{"compound": "Cs2CdSn3Se8", "space_group": "P212121, #19", "system": "cadmium-on-cesium antisite (CdCs), Wyckoff site 4a, (x, y, z) = (0.24, 0.18, 0.16), atomic chemical potentials minimizing the defect formation energy", "method": "r2SCAN+rVV10 with HSE06 band edges", "formation energy with Fermi level at valence band top (charge +1) [eV]": 0.32, "formation energy with Fermi level at valence band top (charge -1) [eV]": 3.72}